Computed values

Ca$_{2}$P$_{2}$Sr [No. 164] by r²SCANh → enthalpy of formation -1.36 eV/atom
Al$_{3}$Sc$_{2}$Si [No. 51] by r2SCAN → enthalpy of formation -0.38 eV/atom
BrCrCsO$_{3}$ [No. 12] by r²SCAN+U → enthalpy of formation -1.70 eV/atom
Br$_{5}$Ir$_{3}$Se$_{2}$ [No. 143] by r²SCAN+D4 → enthalpy of formation -0.34 eV/atom
CuLuSe$_{2}$ [No. 113] by r²SCAN+D4 → enthalpy of formation -1.32 eV/atom
LaLiS$_{4}$Si [No. 40] by r2SCAN → enthalpy of formation -1.64 eV/atom
SrF$_{2}$ (strontium fluoride) [No. 62] by r²SCAN+rVV10 → enthalpy of formation -4.27 eV/atom [measured: SrF2 (Fm-3m): formation enthalpy = -1215 kJ/mol (298 K)]
CsCrF4 [P-62m] by r2SCAN → enthalpy of formation -3.16 eV/atom
LaB2C2 [P4/mbm] by r²SCAN+rVV10 → enthalpy of formation -0.54 eV/atom
Sr3GeO4(O2) [P-42m] by HSE06 → enthalpy of formation -2.21 eV/atom
Hf$_{2}$N$_{6}$Zr$_{3}$ [No. 12] by r2SCAN → enthalpy of formation -1.85 eV/atom
VOBr2 [C2/c] by r²SCAN+U+rVV10 → enthalpy of formation -1.37 eV/atom
Ca$_{2}$LaO$_{6}$V [No. 36] by r2SCAN → enthalpy of formation -3.28 eV/atom
AuCl$_{3}$Cs [No. 2] by r²SCAN+rVV10 → enthalpy of formation -1.26 eV/atom
Hf3Ni2CuGa3 [P-62m] by r2SCAN → enthalpy of formation -0.58 eV/atom
NaSr3RuO6 [R-3c] by r2SCAN → enthalpy of formation -2.43 eV/atom
Na2Ni3(PO4)2(OH)2 [C2/m] by r²SCAN+U → enthalpy of formation -1.94 eV/atom
O$_{6}$Os$_{2}$Zn [No. 136], NM calculation by r2SCAN → enthalpy of formation -1.22 eV/atom
La2FeCrO6 [P21/c] by r²SCAN+rVV10 → enthalpy of formation -3.05 eV/atom
F$_{6}$KMn$_{2}$ [No. 46] by r²SCAN+U → enthalpy of formation -2.92 eV/atom
AsCrSe$_{2}$V$_{2}$ [No. 63] by r2SCAN → enthalpy of formation -0.80 eV/atom
TlBF$_{4}$ (thallium tetrafluoroborate) [No. 225] by r2SCAN → enthalpy of formation -2.73 eV/atom
Pb$_{3}$Pt$_{2}$ [No. 194] by r2SCAN → enthalpy of formation -0.27 eV/atom
Y5Co2 [C2/c] by PBE → enthalpy of formation -0.16 eV/atom